At the r2SCANh level, lithium calcium antimonide (LiCaSb) (#62) shows a net moment of 0.00 μB/atom.
At the r2SCAN+rVV10 level, manganese iron sulfide (Mn5Fe2S8) (#111) shows a volume of 21.0 Å³/atom.
According to r2SCAN+rVV10 fit to orders, Monte Carlo, chromium tungsten fluoride (CrWF6) (#148) has a Curie temperature by the fit to orders of 111 K.
According to r2SCAN meta-GGA, CuNbO3F (#2) has a largest atomic moment of 0.69 μB, a magnetisation of 0.00 T and a lead of parallel spins over the best other order of -3 meV per magnetic atom.
According to r2SCAN+rVV10, PH5Cl4 (Cm) has a net moment of 0.00 μB/atom.
According to r2SCAN+rVV10, lanthanum oxyselenide (La2O2Se) (#164) has a density of 6.27 g/cm³, an energy above competing phases of -113 meV/atom and a cohesive energy of 6.79 eV/atom.
According to r2SCAN meta-GGA, iron cobalt phosphide (Fe5CoP2) (#1) has an energy of formation of -0.27 eV/atom.
At the vdW-DF-cx level, La2GeBr2 (#166) shows an energy of formation of -1.52 eV/atom.
At the r2SCAN+rVV10 level, europium copper arsenide (EuCu4As2) (#166) shows a density of 8.28 g/cm³, an energy above competing phases of 25 meV/atom, a cohesive energy of 4.03 eV/atom and a states at Fermi level of 0.34 per eV per atom.
At the r2SCAN meta-GGA level, lithium barium plutonium oxide (LiBa2PuO6) (#225) shows a net moment of 0.00 μB/atom.
At the r2SCAN meta-GGA level, LaFe3CoB4 (Pc) (no spin) shows a shear modulus of 142 GPa and a Young's modulus of 352 GPa.
At the r2SCAN+rVV10 level, BaSi2S5 (#5) shows a density of 3.11 g/cm³, an energy above competing phases of 22 meV/atom and a cohesive energy of 4.67 eV/atom.